Simulation summary

Sn₈Zn₇Cu₁₅PbLiS₃₂ (P1) was studied in r2SCANh, where its mass density equals 4.60 g/cc and its energy above the lowest-energy combination of other phases equals 25 meV per atom.
Within r²SCAN, VO₂F (Cc) is found to have a mass density of 3.47 g/cc, an energy above the lowest-energy combination of other phases of 3 meV per atom and a cohesion energy of 5.45 eV per atom.